According to r²SCAN, an O atom (bonded to 1 In and 3 Ga; 3.66 Å from the defect) at an O vacancy (charge 0; the missing O was bonded to 1 In, 1 Ga and 2 Zn; nearest metals Zn at 2.1 Å, Ga at 2.2 Å, In at 2.3 Å, Zn at 2.4 Å and Zn at 3.0 Å) in low-density a-InGaZnO$_{4}$ (ρ = 4.75 g/cm³) (remark: not checked against measurements; a learned potential made the glass; with the core hole its sign may differ) has an initial-state O 1s binding-energy shift (relative to its element's mean in the defect-free film) of 0.44 eV and an initial-state O 1s binding-energy shift (relative to the same atom without the defect) of -0.34 eV.